Computed values

compound & symmetry & system & theory & remark & result \\
\hline
single-layer MoS2 with 1.4 adsorbed H atoms per nm² & - & 1.40 nm² slab cell & r2SCAN+rVV10 & - & E_v of the slab relative to E_vac -4.84 eV; E_CBM − E_vac of the slab -4.15 eV \\
indium-doped wurtzite AlN (33.3% of cation sites) & - & cell and ions relaxed to zero stress, single Al32In16N48 SQS cell & DFT (PBEsol) & the same calculation in HSE06 missed its lab check & calculated bandgap (counting any defect levels) 2.0 eV \\
β-MoSi2 & P6222 & As_i center, optimal growth conditions for doping, As at -0.02 eV on a chemical-potential scale where the pure element is 0 & r2SCAN with HSE06 band edges + a hydrogenic model with r2SCAN's band mass & an unsure finite-size correction; a lower state may be missing; not checked against measurements & formation energy in the 0 charge state with the Fermi level at the valence band maximum 9.66 eV \\
O-vacancy defect near the interface between Si4O5N2 and Si(001) & - & 0.3 Å into the amorphous Si4O5N2 from interface 1, total charge 0, reaction: Si-Si + H2 → Si-H + H-Si & r2SCAN+rVV10 & one path at one site in one model; not checked against measurements & activation energy of the forward reaction 1.40 eV; reverse barrier 2.18 eV; ΔE = E_final − E_initial -0.78 eV \\
Si at the Σ7 (321)[-111] symmetric tilt grain boundary in fcc Ir & - & substituting for Ir, 1.21 solute atoms per nm² & r2SCAN + Landauer transport & this method missed its lab check on pure metals' clean boundaries; may not be converged & RA_doped − RA_clean -0.054 fΩ m²; RA 0.701 fΩ m²; 1 − T̄ (T̄ = mean electron transmission probability) 58.4 %; Landauer conductance per unit area 0.8335 ×10¹⁵ S/m² \\
single gas-phase pair of neutral Ne and Cs atoms & - & energies in the center-of-mass system, classical scattering by the repulsive branch of the lowest state identified & scalar-relativistic r2SCAN & not checked against measurements & momentum-transfer cross section at 100 eV 3.62 Å²; momentum-transfer cross section at 300 eV 2.16 Å²; momentum-transfer cross section at 1000 eV 1.07 Å² \\
NHNH on Rh(111) & - & - & detailed balance with unit sticking on optB88-vdW//rev-vdW-DF2 & the same calculation in rev-vdW-DF2 missed its lab check on binding energies & base-10 logarithm of the desorption rate constant in s⁻¹ at 200 °C -2.9; base-10 logarithm of the desorption rate constant in s⁻¹ at 300 °C 0.5; base-10 logarithm of the desorption rate constant in s⁻¹ at 400 °C 2.9 \\
(0001) face of beta-Si3N4 bearing 6.0 NH2 and 6.0 NH species per square nanometre & - & N atom (in C4H15HfN4; bonded to H, N and Hf; accepting an H bond from N) of the adsorbed product of the step N-Hf(NMe2)3* + N2H4 → N-Hf(NMe2)2(NHNH2)* + HNMe2 (earlier: Hf(NMe2)4 binds at N-H and loses NMe2 as HNMe2), coverage 0.67 × 10¹⁴ cm⁻² & r2SCAN on r2SCAN+rVV10 geometries & the product may have lower forms & N Bader charge (ground state) -0.95 e; q_Bader(N) with the core hole (hole charge included) -0.91 e; adsorbate's uptake of Bader electrons in response to core ionisation (overstates the charge transfer) 0.19 \\